Simulation summary

Formula, Space group, Case, Method, Result
Au2Ni4Zr3Hf, "Amm2, orthorhombic", -, GGA-PBEsol, calculated bandgap 0.00 eV
Ga2InN2As, "Imm2, orthorhombic", "(100)-oriented surface, 5.2 Å thin film", r²SCAN, N(E) within ~0.2 eV of EF 0.084 states/eV per atom
ScPt6In, P4/mmm, "Cd substituting for In, 1 in 4", AM05, N(E) within ~0.4 eV of EF 0.652 states/eV per atom
RaPo3, "P4/mbm, tetragonal", -, DD-RSH-CAM, calculated largest gap near EF 1.112 eV; calculated E_gap (HOMO-LUMO) 1.112 eV